DFT results

Compound  Symmetry  Case  Functional  Remark  Result
wurtzite AlN  P63mc  Be on Al's site next to a vacancy of N, charge -1, spin 1/2, about Cs symmetry, nucleus: N with 4 Al at 1.86 to 1.94 Å, 4.78 Å from the atom with the most spin, mean of 2 alike  PBEsol on HSE06 geometries  the sign means little, as η is near 1  ¹⁴N nuclear quadrupole coupling constant 0.21 MHz
h-BN  P63/mmc  Be on B's site next to a vacancy of B, at the measured lattice, charge -1, spin 1/2, about C1 symmetry, nucleus: N with 1 B at 1.44 Å, 1 N at 1.59 Å and 1 Be at 1.75 Å, 2.66 Å from the atom with the most spin  r2SCAN on HSE06 geometries  -  ¹⁴N nuclear quadrupole coupling constant 6.97 MHz; local spin population from Voronoi analysis 0.042 electrons
wurtzite GaN  P63mc  Ga-site Si paired with Ga-site Li (SiGa–LiGa), charge 0, spin 1/2, about Cs symmetry, nucleus: N with 4 Ga at 1.95 Å, 3.0 Å from the atom with the most spin  r2SCAN on HSE06 geometries  -  ¹⁴N nuclear quadrupole coupling constant 0.30 MHz; local spin population from Voronoi analysis 0.049 electrons
hexagonal La2O3  P-3m1  La-site Si paired with O-site N (SiLa–NO), charge +3, spin 1/2, on the O site with 4 La at a mean 2.39 Å, about C1 symmetry, nucleus: N with 1 O at 1.36 Å, 1 Si at 1.82 Å and 2 La at 2.71 to 3.01 Å, part of the defect and with the most spin  r2SCAN on HSE06 geometries  -  ¹⁴N nuclear quadrupole coupling constant -5.14 MHz; local spin population from Voronoi analysis 0.633 electrons
cubic Y2O3  Ia-3  N on O's site next to N on O's site, charge +3, spin 1/2, about C1 symmetry, nucleus: N with 1 N at 1.18 Å and 3 Y at 2.42 to 2.95 Å, part of the defect and with the most spin  r2SCAN on HSE06 geometries  -  ¹⁴N nuclear quadrupole coupling constant 5.14 MHz; local spin population from Voronoi analysis 0.427 electrons
monoclinic HfO2  P21/c  Mg on Hf's site next to N on O's site, charge 0, spin 1/2, on the O site with 3 Hf at a mean 2.08 Å, about C1 symmetry, nucleus: N with 1 O at 1.37 Å, 2 Hf at 2.21 to 2.24 Å and 1 Mg at 2.37 Å, part of the defect and with the most spin  r2SCAN on HSE06 geometries  -  ¹⁴N nuclear quadrupole coupling constant -6.68 MHz; local spin population from Voronoi analysis 0.696 electrons
beta-Si3N4  P63/m  Pd on Si's site, charge 0, spin 1, about C1 symmetry, nucleus: N with 2 Si at 1.72 to 1.73 Å and 1 Pd at 1.98 Å, 1.98 Å from the atom with the most spin  HSE  the ground state is unsure; the sign means little, as η is near 1  ¹⁴N nuclear quadrupole coupling constant 3.36 MHz; η_Q 0.98
rutile SnO2  P42/mnm  Ga on Sn's site next to N on O's site, charge -1, spin 1/2, about C2v symmetry, nucleus: N with 1 Ga at 2.03 Å and 2 Sn at 2.11 Å, part of the defect and with the most spin  r2SCAN on HSE06 geometries  -  ¹⁴N nuclear quadrupole coupling constant 4.15 MHz; local spin population from Voronoi analysis 0.929 electrons
diamond cubic Si  -  N in an interstitial position paired with substitutional Bi (N_i–Bi_Si), charge +1, spin 1/2, about Cs symmetry, nucleus: N with 3 Si at 1.73 to 1.76 Å, part of the defect, 1.73 Å from the atom with the most spin  DD-PBE0 on HSE06 geometries  sensitive to the k-mesh  ¹⁴N nuclear quadrupole coupling constant -2.33 MHz; local spin population from Voronoi analysis 0.026 electrons